Simulation summary

| Crystal | Case | Functional | Remark | Arrhenius activation energy Ea,des for desorption of the intact molecule, T = 250 °C [eV] | Decadic logarithm of the molecular desorption rate constant in s⁻¹ at 150 °C | Decadic logarithm of the molecular desorption rate constant in s⁻¹ at 250 °C | Decadic logarithm of the molecular desorption rate constant in s⁻¹ at 350 °C | Decadic logarithm of the molecular desorption rate constant in s⁻¹ at 450 °C |
|---|---|---|---|---|---|---|---|---|
| methylated amorphous SiO2 with 2.8 × 10¹⁴ Si-CH3/cm² and 1.4 × 10¹⁴ OH/cm² (SiOCH model) | (dimethylamino)trimethylsilane adsorbed, 1.45 nm² surface unit cell | transition-state theory on ωB97M-V//r2SCAN+rVV10 | not checked against measurements; one patch of a glass that a learned potential made; the slab may have a lower form | 0.72 | 9.5 | 11.2 | 12.3 | 13.1 |